Computed values

AlNb4C3 MAX phase was studied in rVV10, where its bulk modulus equals 210 GPa.
Within PBE+U, wolframite-type WZnO4 is found to have a bulk modulus of 135 GPa. Experiment gives it a bulk modulus of 145 GPa (wolframite).